Calculated properties

compound	case	functional	remark	result
(2×1)-reconstructed silicon (100) surface with one bromine atom bonded to each dimer atom	one impact of a neutral 15 eV Ar atom, incident along the normal, aimed at a point 0.1 Å from the middle of the widest gap between the top atoms, on a line that passes 1.90 Å from Si 1.2 Å below the top and 0.15 Å from Si 2.5 Å below the top, slab at 0 K, depths below the host's highest atom, negative above it	r²SCAN molecular dynamics	one trajectory, not a mean	distance from the projectile to its nearest atom (at 1.3 fs) 3.91 Å; distance from the projectile to its nearest atom (at 8.9 fs) 3.44 Å; distance from the projectile to its nearest atom (at 16.6 fs) 3.05 Å; distance from the projectile to its nearest atom (at 24.4 fs) 2.77 Å; distance from the projectile to its nearest atom (at 32.5 fs) 2.64 Å; distance from the projectile to its nearest atom (at 40.8 fs) 2.70 Å
bare monoclinic HfO2(-111)	one impact of a neutral 50 eV Ar atom, incident along the normal, aimed at a point 0.1 Å from the highest Hf atom, on a line that passes 1.69 Å from O at the top and 0.10 Å from Hf 0.9 Å below the top, slab at 0 K, depths below the host's highest atom, negative above it	r²SCAN molecular dynamics	the pseudopotentials make the closest collision's repulsion too high; one trajectory, not a mean	distance from the projectile to its nearest atom (at 0.8 fs) 3.90 Å; distance from the projectile to its nearest atom (at 5 fs) 3.33 Å; distance from the projectile to its nearest atom (at 9.2 fs) 2.79 Å; distance from the projectile to its nearest atom (at 13.4 fs) 2.32 Å; distance from the projectile to its nearest atom (at 17.7 fs) 1.83 Å; distance from the projectile to its nearest atom (at 22.8 fs) 1.37 Å
clean (100)-oriented tungsten surface	one impact of a neutral 8 eV He atom, θ = 0° from the surface normal, impact parameter b = 1.27 Å (W, top layer) and 1.01 Å (W, depth 1.5 Å), T_slab = 0 K, depth = 0 at the topmost host atom, negative above	r²SCAN molecular dynamics	one trajectory, not a mean	distance from the projectile to its nearest atom (at 19.6 fs) 1.70 Å; distance from the projectile to its nearest atom (at 24.9 fs) 1.54 Å; distance from the projectile to its nearest atom (at 34.2 fs) 1.81 Å; distance from the projectile to its nearest atom (at 41.9 fs) 2.37 Å; distance from the projectile to its nearest atom (at 49 fs) 3.15 Å; distance from the projectile to its nearest atom (at 55.8 fs) 3.63 Å
clean (111)-oriented platinum surface	one impact of a neutral 14.3 eV Xe atom, incidence angle 45° from the surface normal, impact parameters 1.40 and 1.12 Å to two top-layer Pt atoms, slab at 0 K, depth measured from the topmost host atom, positive inward	r²SCAN molecular dynamics	one trajectory, not a mean	distance from the projectile to its nearest atom (at 1.3 fs) 4.42 Å; distance from the projectile to its nearest atom (at 16.5 fs) 3.90 Å; distance from the projectile to its nearest atom (at 30.6 fs) 3.47 Å; distance from the projectile to its nearest atom (at 44.8 fs) 3.13 Å; distance from the projectile to its nearest atom (at 59 fs) 2.80 Å; distance from the projectile to its nearest atom (at 73.7 fs) 2.42 Å